First-principles data

With r²SCAN+SOC, we obtain for AlGeTe [R-3m] (remark: The undoped crystal's own electrons and holes change the coefficient by 10 μV/K or more up to 10¹⁸ per cm³ at 900 K, and the second set's often at heavier doping and lower temperature too. Those values hang on the gap, and on giving electrons and holes the same relaxation time. r2SCAN usually makes a gap too narrow. HSE06 gives these bands a gap of 1.20 eV) an intrinsic charge-carrier density (n<sub>i</sub>, 600 K) of 3.2e+15 per cm³ and an intrinsic charge-carrier density (n<sub>i</sub>, 900 K) of 1.3e+17 per cm³.
Calculations on Ca<sub>2</sub>ZnBiSb [Cmc2<sub>1</sub>, orthorhombic] with r²SCAN+rVV10 yield an RMS atomic displacement (Bi, a axis, 298 K) of 0.096 angstrom, an rms displacement of Bi along the b axis at 298 K of 0.099 angstrom, an rms displacement of Bi along c at 298 K of 0.144 angstrom, an RMS atomic displacement (Sb, a axis, 298 K) of 0.085 angstrom, an rms displacement of Sb along the b axis at 298 K of 0.103 angstrom and an rms displacement of Sb along c at 298 K of 0.098 angstrom.
With DFT (r2SCAN), we obtain for HgCr2S4 [Fd-3m] a mean Hg on-site force constant of 79 N/m, a mean Cr on-site force constant of 189 N/m and a mean S on-site force constant of 150 N/m.
Calculations on HfTi<sub>3</sub>N<sub>4</sub> [Pm-3m, cubic] with PBEsol+SOC yield a plasma frequency of 7.7 eV, a Fermi velocity v<sub>F</sub> (rms) of 0.74 ×10⁶ m/s, a DOS at E<sub>F</sub> summed over both spin channels of 0.41 per eV per atom, an electron-phonon coupling parameter λ<sub>ep</sub> of 0.75, a transport EPC parameter of 1.02 and a phonon energy at 50% of the integrated transport EPC strength λ<sub>tr</sub> of 26 meV.
Calculations on NaC6O2Br4 [P21/c] (at 300 K) with r²SCAN+rVV10 yield a phonon thermal conductivity (κ<sub>ph</sub>) of 0.85 W/mK, a κ<sub>L</sub> (isotopically pure) of 0.86 W/mK, a κ<sub>L</sub> at 100 nm grain size of 0.78 W/mK, a thermal diffusivity of the lattice of 0.55 mm²/s, a constant-volume volumetric heat capacity ρc_v of 1.56 MJ/(m³ K) and a heat-capacity-weighted mean anharmonic linewidth relative to frequency (%) of 3.6.
Calculations on NdYb<sub>3</sub>S<sub>6</sub> [P2<sub>1</sub>/m, monoclinic] (at 600 K) with r²SCAN+rVV10 yield an upper cut-off frequency enclosing 50% of the integrated spectral thermal conductivity κ(ω) for 100 nm grains of 52 cm⁻¹ and an upper cut-off frequency enclosing 90% of the integrated spectral thermal conductivity κ(ω) for 100 nm grains of 102 cm⁻¹.
With r²SCAN+U, we obtain for triclinic cobalt metavanadate a theoretical electronic band gap of 1.90 eV.
With HSE06+SOC, we obtain for cubic rubidium hexaiodotellurate an undoped electrical conductivity over relaxation time at 900 K of 0.0015 ×10¹⁸ per Ω m s.
Calculations on Ga2TaSbO8 [Cmmm] (at 300 K) with DFT (r2SCAN) yield a κ<sub>L</sub> along a of 15 W/mK, a lattice thermal conductivity along the b axis of 10 W/mK and a κ<sub>L</sub> along c of 18 W/mK.
With r²SCAN+rVV10, we obtain for BiSbTe3 [R3m] (at 600 K) a median mean free path of heat-carrying phonons of 10 nm, a v<sub>median</sub> of heat-carrying phonons of 1.3 km s⁻¹ and a median lifetime of heat-carrying phonons of 8.1 ps.
With r²SCAN+rVV10, we obtain for Dy<sub>2</sub>CdTe<sub>4</sub> [Fd-3m, cubic] (remark: 4f levels left out) a theoretical electronic band gap of 0.28 eV.
Calculations on holes in YSiF7 [P21] with r²SCAN+SOC (remark: The holes are so heavy that they may hop rather than move in bands, which the calculation assumes) yield a maximum S²σ/τ at 300 K of 3.4 ×10¹⁰ W/(m K² s), a maximum S²σ/τ at 600 K of 5.0 ×10¹⁰ W/(m K² s) and a maximum S²σ/τ at 900 K of 6.7 ×10¹⁰ W/(m K² s).
Calculations on Rb<sub>3</sub>Rh<sub>2</sub>Br<sub>9</sub> [P6<sub>3</sub>/mmc, hexagonal] with r²SCAN+rVV10 yield an E<sub>f</sub> of -1.20 eV atom⁻¹.
Calculations on Ba2MnTiO6 [R-3m] (at 300 K) with r²SCAN+U yield a phonon thermal conductivity (κ<sub>ph</sub>) of 5.4 W/mK, a κ<sub>L</sub> (isotopically pure) of 5.4 W/mK, a κ<sub>L</sub> at 100 nm grain size of 3.7 W/mK, a thermal diffusivity of the lattice of 2.1 mm²/s, a constant-volume volumetric heat capacity ρc_v of 2.53 MJ/(m³ K) and a heat-capacity-weighted mean anharmonic linewidth relative to frequency (%) of 2.0.
Calculations on valence-band holes in Ag<sub>2</sub>MgScF<sub>7</sub> [Imm2, orthorhombic] with r²SCAN+SOC (remark: The holes are so heavy that they may hop rather than move in bands, which the calculation assumes) yield a S at carrier concentration 1e+18 cm⁻³ and T = 600 K of 817 uV/K, a S at carrier concentration 1e+19 cm⁻³ and T = 600 K of 618 uV/K, a S at carrier concentration 1e+20 cm⁻³ and T = 600 K of 419 uV/K and a S at carrier concentration 1e+21 cm⁻³ and T = 600 K of 217 uV/K.
With r²SCAN+SOC, we obtain for negative charge carriers (e⁻) in Aurivillius-phase calcium bismuth tantalate [Cmc2<sub>1</sub>, orthorhombic] a S at carrier concentration 1e+18 cm⁻³ and T = 300 K of -535 uV/K, a S at carrier concentration 1e+19 cm⁻³ and T = 300 K of -338 uV/K, a S at carrier concentration 1e+20 cm⁻³ and T = 300 K of -149 uV/K and a S at carrier concentration 1e+21 cm⁻³ and T = 300 K of -56 uV/K.
Calculations on marcasite-type iron diselenide [Pnnm, orthorhombic] with DFT (r2SCAN) yield a strongest infrared line wavenumber of 314 cm⁻¹, a highest infrared intensity among the vibrational modes of 411 km/mol, a sum of infrared (IR) band intensities of 1223 km/mol and a highest longitudinal-optic (LO) polar mode frequency of 353 cm⁻¹.
With DFT (r2SCAN), we obtain for BaVO<sub>2</sub>(AsO<sub>4</sub>) [P2<sub>1</sub>/c, monoclinic] an α<sub>e</sub> of 13.9 and an effective LO phonon energy ħω_LO of 48 meV.
Calculations on Ba2VN3 [Cmce] with r²SCAN+SOC yield an a-axis Seebeck coefficient α<sub>a</sub> (undoped, T = 900 K) of -825 uV/K, an intrinsic Seebeck coefficient along the b axis at 900 K of 106 uV/K and a Seebeck coefficient along c at zero doping and T = 900 K of -253 uV/K.
With r²SCAN+rVV10, we obtain for Cu<sub>2</sub>WTe<sub>4</sub> [P-42m, tetragonal] (at 600 K) a median speed of heat-carrying phonons along the lowest-κ direction of 0.93 km s⁻¹ and a median lifetime of the phonons responsible for heat conduction along the hardest heat-flow direction of 24 ps.
Calculations on electrons in CaSn4Te5 [Immm] with r²SCAN+SOC (remark: The undoped crystal's own electrons and holes change the coefficient by 10 μV/K or more up to 10¹⁸ per cm³ at 600 K and up to 10¹⁹ at 900 K, and the second set's often at heavier doping and lower temperature too. Those values, of which some even have their sign reversed, hang on the gap, and on giving electrons and holes the same relaxation time. r2SCAN usually makes a gap too narrow. HSE06 gives these bands a gap of 0.40 eV) yield a S at carrier concentration 1e+18 cm⁻³ and T = 300 K of -319 uV/K, a S at carrier concentration 1e+19 cm⁻³ and T = 300 K of -181 uV/K, a S at carrier concentration 1e+20 cm⁻³ and T = 300 K of -93 uV/K and a S at carrier concentration 1e+21 cm⁻³ and T = 300 K of -43 uV/K.
With r²SCAN+U, we obtain for Ca<sub>2</sub>Ni<sub>3</sub>O<sub>8</sub> [C2/m, monoclinic] (at 600 K) a third-order force as a percentage of the second-order force for classical thermal displacements of 19, a Γ<sub>4ph</sub> as a percentage of Γ<sub>total</sub> for heat-carrying phonons of 6 and a percentage of lattice thermal conductivity from wave-like tunnelling of 5.
Calculations on pyrochlore Mn<sub>2</sub>In<sub>2</sub>O<sub>7</sub> with r²SCAN+U yield a root-mean-square displacement of Mn along one axis at 0 K of 0.034 angstrom, a root-mean-square displacement of In along one axis at 0 K of 0.036 angstrom and a root-mean-square displacement of O along one axis at 0 K of 0.054 angstrom.
With DFT (r2SCAN), we obtain for Mg<sub>2</sub>InPN<sub>4</sub> [Pmn2<sub>1</sub>, orthorhombic] a vib. free energy (50 K) of 87 meV per atom, a vib. free energy (100 K) of 86 meV per atom, a vib. free energy (200 K) of 80 meV per atom, a vib. free energy (298 K) of 69 meV per atom, a vib. free energy (600 K) of 1 meV per atom and a vib. free energy (1000 K) of -141 meV per atom.
Calculations on YAlCO [P6<sub>3</sub>mc, hexagonal] (at 300 K) with DFT (r2SCAN) yield a third-order force as a percentage of the second-order force for classical thermal displacements of 14, a Γ<sub>4ph</sub> as a percentage of Γ<sub>total</sub> for heat-carrying phonons of 3 and a percentage of lattice thermal conductivity from wave-like tunnelling of 1.
With HSE06+SOC, we obtain for negative charge carriers (e⁻) in Ag<sub>2</sub>CdSnSe<sub>2</sub>S<sub>2</sub> [Fmm2, orthorhombic] a S at carrier concentration 1e+18 cm⁻³ and T = 900 K of -383 uV/K, a S at carrier concentration 1e+19 cm⁻³ and T = 900 K of -202 uV/K and a S at carrier concentration 1e+20 cm⁻³ and T = 900 K of -74 uV/K.
With r²SCAN+SOC, we obtain for negative charge carriers (e⁻) in 1T-hafnium diselenide (remark: The undoped crystal's own electrons and holes change the coefficient by 10 μV/K or more up to 10¹⁸ per cm³ at 600 K and up to 10¹⁹ at 900 K, and the second set's often at heavier doping and lower temperature too. Those values hang on the gap, and on giving electrons and holes the same relaxation time. r2SCAN usually makes a gap too narrow. HSE06 gives these bands a gap of 0.96 eV) a maximum S²σ/τ at 300 K of 26 ×10¹⁰ W/(m K² s), a maximum S²σ/τ at 600 K of 72 ×10¹⁰ W/(m K² s) and a maximum S²σ/τ at 900 K of 110 ×10¹⁰ W/(m K² s).
Calculations on MgGa<sub>2</sub>SnO<sub>6</sub> [R3, rhombohedral] with DFT (r2SCAN) yield a C<sub>15</sub> of -1.1 GPa.
Calculations on LaSc(BO<sub>3</sub>)<sub>2</sub> [R-3, rhombohedral] with DFT (r2SCAN) (remark: without LO-TO splitting) yield an ω<sub>max</sub>(Γ) of 1242 cm⁻¹.
With HSE06+SOC, we obtain for negative charge carriers (e⁻) in MgCd<sub>4</sub>Se<sub>5</sub> [R3m, rhombohedral] a S at carrier concentration 1e+18 cm⁻³ and T = 300 K of -238 uV/K, a S at carrier concentration 1e+19 cm⁻³ and T = 300 K of -85 uV/K and a S at carrier concentration 1e+20 cm⁻³ and T = 300 K of -21 uV/K.
Calculations on valence-band holes in NH<sub>4</sub>NaPO<sub>3</sub>F·H<sub>2</sub>O [Pc, monoclinic] with r²SCAN+SOC (remark: The holes are so heavy that they may hop rather than move in bands, which the calculation assumes) yield a maximum S²σ/τ at 300 K of 3.6 ×10¹⁰ W/(m K² s), a maximum S²σ/τ at 600 K of 2.4 ×10¹⁰ W/(m K² s) and a maximum S²σ/τ at 900 K of 1.7 ×10¹⁰ W/(m K² s).
With HSE06+SOC, we obtain for valence-band holes in Mg<sub>3</sub>ZnO<sub>4</sub> [Cm, monoclinic] a S at carrier concentration 1e+18 cm⁻³ and T = 600 K of 786 uV/K, a S at carrier concentration 1e+19 cm⁻³ and T = 600 K of 588 uV/K, a S at carrier concentration 1e+20 cm⁻³ and T = 600 K of 392 uV/K and a S at carrier concentration 1e+21 cm⁻³ and T = 600 K of 209 uV/K.